First-principles data

Within TASK, FrCrSe2 in R-3m is found to have a magnetic moment of 0.75 Bohr magnetons per atom.
trigonal K2NiCoH6 in #164 was studied in PBEsol, where its magnetic moment equals 0.03 Bohr magnetons per atom.
Within r2SCAN, MnBi2S4 in C2/m (spins alternating (001) planes) is found to have a magnetic moment of 0.00 Bohr magnetons per atom.
tetragonal MnPtZn2 in #123 (at a pressure of 2.5 GPa) was studied in BEEF-vdW, where its magnetic moment equals 0.91 Bohr magnetons per atom.
Within PBEsol, cubic Ta3NbFe4Co4Ga4 in #215 (+3% isotropic strain within the (111) plane) is found to have a magnetic moment of 0.25 Bohr magnetons per atom.
Mo4ReS9Te in Cm (-1.6% biaxial strain in the (001) plane) was studied in HSE06+D3(BJ) (remark: doubtful: the cells may be in different spin or electronic states, so their differences needn't come from the stated change), where its magnetic moment equals 0.04 Bohr magnetons per atom.
tetragonal UPdAs2 in #129 was studied in PBEsol+SOC, where its magnetic moment equals 0.00 Bohr magnetons per atom.
Within r²SCAN+SOC, Ni7CuN2 in P4/mmm is found to have a magnetic moment of 0.31 Bohr magnetons per atom.